First-principles data

| Crystal | Symmetry | Case | Method | Remark | Result |
|---|---|---|---|---|---|
| wurtzite ZnO | - | copper–gallium complex (Cu_Zn–Ga_Zn), charge +1, spin 1/2, about C1 symmetry, nucleus: Cu with 4 O at 1.91 to 2.20 Å, part of the defect and with the most spin | r2SCAN on HSE06 geometries | transition-metal guests' couplings missed their lab check; the orbital term is left out, and may be large | axial ⁶³Cu hyperfine coupling b (A∥ = a + 2b) -245 MHz |
| clean (10-10) surface of GaN | - | surface Ga atom (bonded to 3 N, and to O of the adsorbate; level with the adsorbate-free surface's top heavy atom) beside intact adsorbed HCOOH, adsorbed at a surface density of 1.01 × 10¹⁴ per cm² | r2SCAN+rVV10 | at best metastable, as a reacted form is lower | shortest bond length Ga-N 1.92 Å; longest bond length Ga-N 1.98 Å; bond length Ga-O (to the adsorbate) 1.86 Å |
| silicon-rich amorphous SiN:H containing 13 at.% hydrogen (modeled as Si52N56H16) | - | reaction Si-H + H2 → Si-H + H2 of one molecule with one Si-H bond, attacked site SiH_1N_2Si_1, representative 1.46 Å bond, leaving H bound to 1 Si | r2SCAN+rVV10 | not checked against measurements; the glass is a bond-switching model | energy of the molecule beside the bond before it reacts (relative to the free gas and the empty glass) 0.05 eV |
| amorphous 1:1:2 indium-gallium-zinc oxide | - | Ga atom (with a share of the trapped electrons; neighbours O at 1.91, 1.94 and 1.94 Å; nearest metal Ga at 2.44 Å; 1.54 Å from the defect) at an O vacancy holding one H (charge -1; as H on metal; the missing O was bonded to 2 Ga and 1 Zn; nearest metals Ga at 1.5 Å, Ga at 1.7 Å, Zn at 2.1 Å, Zn at 3.2 Å and Zn at 3.4 Å) | HSE06 on r2SCAN geometries | such values missed their lab check; a learned potential made the glass; metals trap two of the electrons, and in HSE06 such forms are almost never as stable as charge +1 | quadrupole coupling C_Q of ⁷¹Ga -30.0 MHz; field-gradient asymmetry η 0.23 |
| edge Si-H bond cleavage of SiH-H by HF2⁻ in water, on a ten-atom Si cage terminated with H like a (100) face (silicon cluster model) | - | 1 M etchant, 3 more waters treated explicitly, associative channel | LC-ωPBE-D3(BJ)/SMD//B3LYP-D4 | this method missed its lab check | Gibbs energy of the first transition state relative to the separated reactants (Si-F forms and 2 H transfers, 25 °C) 76.6 kJ/mol |
| Ti(CH3)2Cp2 adsorbed on N/Ti-terminated TiN(100) | - | - | rev-vdW-DF2 | this method missed its lab check | adsorption energy (negative if bound) -0.87 eV; formation energy (against Ti(s), CH4(g) and H2(g)) 10.58 eV |
| α-cristobalite SiO2(101) with a single-silanol density of 4.9 nm⁻² | - | band of the antisymmetric C-H stretch of CH2 bonded to two C (one mode per cell) at the reacting site after the step Ru(chd)(CO)3 → Ru(chd)(CO)2* + CO (chd = 1,3-cyclohexadiene), computational cell 1.6 nm² in area | r2SCAN+rVV10 | the product may have lower forms | mean length of the stretching bonds 1.094 Å; Cartesian force constant between the bond's two atoms (along the bond) 29.5 eV/Å² |
| hydroxylated monoclinic ZrO2(-111), with 4.5 bridging OH per nm² | - | band of the O-H stretch of weakly hydrogen-bonded OH bonded to Zr (one mode per cell) at the reacting site after the step O-HfCl3* + H2O → O-HfCl2(OH)* + HCl (earlier: HfCl4 binds at O-H and loses Cl as HCl), 1.3 nm² cell | rev-vdW-DF2 | not checked against measurements; the product may have lower forms | infrared intensity (per cell, field normal to the surface) 16 km/mol |
| β-Si3N4(0001) with 6.0 F and 6.0 NH per nm² | - | etch step H(g) → H (on the site's own Si), with the surface's N-Si parted (the first reaction of H• near the Si-N back bond (to *NH) of (*N)2(*NH)SiF), 1.50 nm² cell | RPBE//r2SCAN+rVV10 | r2SCAN+rVV10 missed its lab check on barriers; a lower path may exist; another bond may react more easily; semilocal DFT tends to lower or remove radicals' barriers; the saddle may be that of another motion | activation barrier (from the adsorbed state) 1.01 eV; transition-state energy (relative to the separated reactants) 1.14 eV; reverse barrier 0.14 eV; overall barrier (largest rise from any state to a later one) 1.14 eV |
| amorphous C96H54 (a-C:H, [H] = 36 at.%) | - | reaction C=C + HBr → C(Br)-CH of one molecule with one C=C bond, at one 1.37 Å bond picked for a low product, with the attacked C bonded to 1 H and 2 C, and the double bond's other C to 3 C at angles of 108° and 127° to the bond | PBE0-D3(BJ) on r2SCAN+rVV10 geometries | not checked against measurements; the glass is a bond-switching model; other bonds change too; the molecule is no longer intact at the start | energy of the molecule beside the bond before it reacts (relative to the free gas and the empty glass) -1.37 eV |
| extra Ni atom in organosilicate glass (SiCOH) whose bridges are one-quarter CH2 | - | net charge 0, mean of the cells | DFT (r2SCAN) | the glass is a bond-switching model | Bader charge of Ni (at the transition state of migration) 0.27 e; net spin moment (at the transition state of migration) 0.0 μB; distance from Ni to its nearest atom (at the transition state of migration) 1.53 Å; strain energy of the glass (at the transition state of migration) 1.40 eV |
| zinc-blende GaAs | F-43m | N on As's site next to S on As's site, charge 0, spin 1/2, about Cs symmetry, nucleus: Ga with 4 As at 2.45 to 2.47 Å, 4.36 Å from the atom with the most spin, mean of 2 alike | r2SCAN on HSE06 geometries | this charge is never the stable one; probably depends on the cell's size | net spin on the atom (in its Voronoi cell) 0.015 electrons |
| bilayer of GaSe-type In2SeTe (Se-In-In-Te from the bottom) in AbbA BccB stacking | - | site letters run upward through the stack, cations lowercase and anions uppercase | r2SCAN+rVV10 | not checked against measurements | electrostatic potential step (vacuum above minus below) 496.5 mV; electron transfer from the lower layer to the upper 2.56 ×10¹² cm⁻² |
| reaction Al(EtCp)Cl2* → Al(EtCp)Cl* + Cl* on Al/Ru-terminated RuAl(110) | - | - | rev-vdW-DF2 | this method missed its lab check; an adsorbate's ring lies on the surface, and has nearly left its metal | activation barrier from the adsorbed reactant 0.41 eV |
| zinc-blende ZnS | F-43m | Ni on Zn's site, net spin 2 μB at charge 0 and 1 μB at charge -1 | HISS | such values missed their lab check | emission width at 0 K (electron capture at charge 0) 0.20 eV; emission width at 0 K (hole capture at charge -1) 0.21 eV |
| germanium (space group Fd-3m) with a substitutional sulfur concentration of 1.4×10²¹ atoms/cm³ (3.12 at.%) | - | neutral dopants in a periodic supercell, lattice constants fixed at the undoped r2SCAN values, -43m site symmetry | DFT (r2SCAN) | not checked against measurements | mean nearest-neighbor distance of S 2.533 Å; displacement of S from the lattice site 0.00 Å; mean nearest-neighbor distance of the replaced atom in the undoped host 2.458 Å |